NaIn2SbTe2 (I-4m2) | TM | volume: 36.7 Å³/atom
TaPtCoAl (P4mm) | MS-B86bl | energy of formation: -0.67 eV/atom
Ba2SeF2 (I4/mmm) | DFT (r2SCAN) | lattice constant a: 4.206 Å | lattice constant c: 13.78 Å | density: 5.335 g/cm³ | mean distance to the nearest neighbour: 2.804 Å
4H-Ge, (11-20) plane strained biaxially by +3.6%, remaining dimensions unchanged | Tersoff (force field) (remark: without LO-TO splitting) | top optical phonon: 310 cm-1; vs expt.: unstrained Ge (diamond, Fd-3m): highest zone-centre phonon 300.7 cm⁻¹ (single crystal, 298 K, Raman scattering)
GaBP2 (Pmc2_1) | M06-2X | computed smallest direct gap: 3.449 eV
Cs2K2BeAs2 (R-3m) | RS-DDH | computed smallest direct gap: 1.933 eV
V6PdSb (Pm-3) | rSCAN | net moment: 0.36 μB/atom
LiMgCuSn (F-43m) | PET-OMAD-S (machine-learned potential) | shear modulus (Hill average): 24.22 GPa | Young's modulus (Hill average): 64.21 GPa | elastic constant C11: 72.97 GPa | elastic constant C12: 55.62 GPa | elastic constant C44: 46.69 GPa | Poisson's ratio (Hill average): 0.326
antiperovskite Cr3GaN | DFT (PBEsol) | computed band gap: 0.00 eV
FrAgF5 (C2/m) | hybrid DFT (HSE06) | energy of formation: -1.41 eV/atom
CuZrGe (I4/mmm), cell parameters taken from CuTiGe | r2SCAN+SOC | computed band gap: 0.00 eV
Nb2S5 (C2/c) | DFT (r2SCAN) | computed band gap: 0.57 eV
NaSr2LaSe4 (P2/m), (001) in-plane biaxial strain of -0.5% | M06-SX | computed band gap: 2.47 eV
PbReF6 (R-3) | hybrid DFT (HSE06) | energy of formation: -2.36 eV/atom
TiCo2Ga (Fm-3m), +4.5% biaxial strain in the (001) plane, other dimensions held | DFT (r2SCAN) (remark: doubtful) | mean distance to the nearest neighbour: 2.584 Å | shortest distance from Co to its first shell of neighbours: 2.584 Å | longest distance from Co to its first shell of neighbours: 2.584 Å
chalcopyrite AgAlS2 (I-42d) | DFT (r2SCAN) | lattice constant a: 5.730 Å | lattice constant c: 10.35 Å | density: 3.891 g/cm³ | mean distance to the nearest neighbour: 2.336 Å | shortest distance from Ag to another atom: 2.566 Å; vs expt.: a = 5.7 Å (chalcopyrite, 300 K), density 3.94 g/cm³ (chalcopyrite)